{"compound": "a-Al2O3 with 7.2 F/nm²", "system": "reaction F* + MoOCl4 → Cl* + MoOFCl3, surface cell area 1.11 nm²", "method": "r2SCAN+rVV10", "remark": "one patch of a glass that a learned potential made; the slab has a lower form", "Bader charge of the reacting Al atom at the transition state [e]": 2.59, "Bader charge of the reacting F atom at the transition state [e]": -0.81, "Bader charge of the reacting Mo atom at the transition state [e]": 2.48, "Bader charge of the reacting Cl atom at the transition state [e]": -0.80}